Q: What does r2SCAN give for the (031) surface of Co3C (Pnma) (ending in C over 2 Co)?
A: The azimuthally averaged tensile surface stress is 2.9 N/m.

Task: estimate the r2SCAN result for the (01-12) face of rhombohedral Ni3Pd2 (No. 166) (terminated by Pd over Ni).
Answer: azimuthally averaged tensile surface stress 1.4 N/m

Q: What does r2SCAN give for the (110) face of B2 LaAg (terminated by LaAg over LaAg)?
A: The azimuthally averaged tensile surface stress is 1.5 N/m.

Q: What does r2SCAN give for the (110) surface of Sm3Tl5 (Cmcm) (ending in Tl over Tl and 2 Sm)?
A: The azimuthally averaged tensile surface stress is 0.5 N/m.

Q: What does r2SCAN+rVV10 give for the (20-1) surface of Ba2Sb2O2Se3 (C2/m) (ending in Se over Sb)?
A: The azimuthally averaged tensile surface stress is 0.0 N/m.

Q: What does r2SCAN give for the (331) face of cubic HgF2 (No. 225) (terminated by F over Hg)?
A: The azimuthally averaged tensile surface stress is 1.5 N/m.

Task: estimate the r2SCAN+rVV10 result for the (103) surface of anti-Ruddlesden-Popper Ba4Sb2O (I4/mmm) (ending in half a plane of Ba over Sb).
Answer: azimuthally averaged tensile surface stress 0.1 N/m

Task: estimate the r2SCAN result for the (001) surface of Mn3As (Cmcm) (ending in Mn3As over Mn3As).
Answer: azimuthally averaged tensile surface stress 1.0 N/m